Calculated properties

r²SCAN+rVV10 run on Li3Ho2YTe6 (lithium holmium yttrium telluride) in C2/m finished: distance to the next valence band = 0.00 eV
r2SCAN run on NaZn3C4O12 in R32 finished: mean Bader basin volume (Na) = 8.3 Å³, mean Bader basin volume (Zn) = 8.7 Å³, mean Bader basin volume (C) = 2.9 Å³, mean Bader basin volume (O) = 13.1 Å³
r²SCAN+rVV10 run on CaSn3Se4 (calcium tin selenide) in Cmmm finished: permittivity at 633 nm (ε1) = 17, permittivity at 633 nm (ε2) = 15
r2SCAN run on intermetallic Sc3Ni2RhSn3 in P-62m finished: electrons per atom (filled shells, Sn 5s) = 1.4, band centre from the Fermi level (filled shells, Sn 5s) = -8.13 eV, electrons per atom (filled shells, Sn 5p) = 3.1, band centre from the Fermi level (filled shells, Sn 5p) = -3.16 eV
r2SCAN run on intermetallic Ti5VMn4 in P4/mmm finished: magnetic moment = 0.2 μB/atom
r2SCAN run on ScHfInAl in P4mm finished: mean Bader charge (Sc) = 1.21 e, mean Bader charge (Hf) = 0.69 e, mean Bader charge (In) = -0.92 e, mean Bader charge (Al) = -0.98 e
r2SCAN run on KCoAu3(CN)6 in P312 finished: quadrupole coupling size (N) = 3.12 MHz, highest NQR line (N) = 2.37 MHz
r2SCAN run on LaYPd4Ge2 (lanthanum yttrium palladium germanide) in P-6m2 finished: interband ε2 (3 eV) = 8.8, interband ε2 (5 eV) = 8.4
r²SCAN+rVV10 run on BaAgVTe3 (barium silver vanadium telluride) in P21/m finished: field gradient Vzz (Ag) = 1.00 ×10²¹ V/m², field gradient's asymmetry (Ag) = 0.46, field gradient Vzz (Ba) = 2.72 ×10²¹ V/m², field gradient's asymmetry (Ba) = 0.63, quadrupole coupling size (Ba) = 15.5 MHz, highest NQR line (Ba) = 8.25 MHz
r2SCAN run on intermetallic W2MoAl8 in C2/m finished: elastic constant (C11) = 334 GPa, elastic constant (C12) = 92.2 GPa, elastic constant (C13) = 62.8 GPa, elastic constant (C22) = 282 GPa, elastic constant (C23) = 117 GPa, elastic constant (C33) = 286 GPa
r2SCAN run on MgNiRuGe (magnesium nickel ruthenium germanide) in F-43m finished: reflectance (450 nm) = 46 %, reflectance (550 nm) = 47 %, reflectance (633 nm) = 53 %, reflectance (650 nm) = 51 %
r²SCAN+rVV10 shifted to the HSE06 gap run on SrSb2Te4 in Cmcm finished: refractive index at long wavelengths = 4.91, electronic permittivity = 24.1, refractive index at 589 nm = 5.02, birefringence at long wavelengths = 0.965, birefringence at 589 nm = 2.131, onset of direct absorption at 1 per μm = 0.65 eV
HSE06 run on Ho2(CO3)(OH)4 in P21/c (remark: 4f levels left out) finished: theoretical band gap = 7.0 eV
r²SCAN+rVV10 run on Ca4SnTe5 (calcium tin telluride) in I4/mmm finished: distance to the next valence band = 1.48 eV
r2SCAN run on intermetallic BaIn6Sn2 in P4/mmm finished: width of hyperbolic range = 0.00 eV, mean interband ε2 from 800 to 2500 nm = 74
r2SCAN run on intermetallic Ti8In in I4/mmm finished: states at the Fermi level per eV per atom of its element (Ti 3d) = 0.88, states at the Fermi level per eV per atom of its element (In 5s) = 0.033, states at the Fermi level per eV per atom of its element (In 5p) = 0.25
r²SCAN+rVV10 run on RbLaPuBr6 (rubidium lanthanum plutonium bromide) in P-31c finished: formation energy = -2.0 eV/atom
r²SCAN+U run on Ba2ThMoO6 (barium thorium molybdenum oxide) in I4/m finished: electron density of states mass = 2.3 m_e, effective density of conduction states at 300 K = 8.7e+19 per cm³, distance to the next conduction band of its spin = 0.94 eV, hole mass = 8.7 m_e, hole density of states mass = 17 m_e, effective density of valence states at 300 K = 1.8e+21 per cm³
r²SCAN+rVV10 run on Pb2Br3F in C2/m finished: hole mass (at 5° from [10−1]) = 1.1 m_e, hole mass (along b) = 1.7 m_e, hole mass (at 20° from the normal to the ab plane) = 4.0 m_e
r²SCAN+rVV10 run on Tl2CaCdCl6 in P4mm finished: distance to the next valence band = 0.00 eV
r2SCAN run on PtK2Cl4F2 in I4/mmm finished: nearest neighbours (Pt–F) = 1.96 Å, nearest neighbours (Pt–Cl) = 2.32 Å, nearest neighbours (K–Cl) = 3.31 Å
r²SCAN shifted to the HSE06 gap run on stannite MnCu2GeSe4 finished: refractive index at long wavelengths = 3.00, electronic permittivity = 9.03, refractive index at 589 nm = 3.40, birefringence at long wavelengths = 0.148, birefringence at 589 nm = 0.464, onset of direct absorption at 1 per μm = 1.19 eV
r2SCAN run on CaCrNiP2 (calcium chromium nickel phosphide) in I-4m2 finished: permittivity at 633 nm (ε1) = 5.1, permittivity at 633 nm (ε2) = 15
r2SCAN run on intermetallic Sc4NiZnGa2 in R-3m finished: mean Bader basin volume (Sc) = 11.8 Å³, mean Bader basin volume (Ni) = 22.6 Å³, mean Bader basin volume (Zn) = 21.9 Å³, mean Bader basin volume (Ga) = 25.5 Å³